r²SCAN run on L12 PtNi3(111) slab, 8.3-Å-thick slab finished: vacuum work function = 4.9 eV
HSE run on CaLaSi2(001) slab [Cmcm], 16.4-Å-thick slab finished: vacuum work function = 3.7 eV
HISS run on YAg2In [Fm-3m], (110) surface, 4.9 Å film finished: vacuum work function = 3.7 eV
r²SCAN run on VRu, (110) film, approximately 13 Å thick, with Pt on the outermost Ru sites finished: vacuum work function = 5.0 eV
LDA run on U2PN2(11-20) slab [P-3m1], 3.7-Å-thick slab finished: vacuum work function = 3.2 eV
r²SCAN run on TaSn2(0001) slab [P6_422], 14.8-Å-thick slab finished: vacuum work function = 4.3 eV
LDA run on Pt2Se3Te, neutral Pt vacancy (next to 5 Se and 1 Te) in a sheet, 24-atom cell (remark: doubtful) finished: vacuum work function = 5.3 eV
HSE run on Ni2AuIn(10-10) slab [P6mm], 14.6-Å-thick slab finished: vacuum work function = 4.4 eV
GGA-PBEsol run on eta-manganese(II) nitride(110) slab [I4/mmm], 7.9-Å-thick slab (remark: not the ground state) finished: vacuum work function = 4.1 eV
r2SCAN+D3(BJ) run on SbVS4 [P2/m], sheet, 3-layer-thick film finished: vacuum work function = 5.8 eV
MS1 run on YbNi2Si2(100) slab [I4/mmm], 7.8-Å-thick slab finished: vacuum work function = 4.1 eV
r²SCAN run on MoCu [P4/mmm], (110) surface, 9.0 Å film finished: vacuum work function = 4.3 eV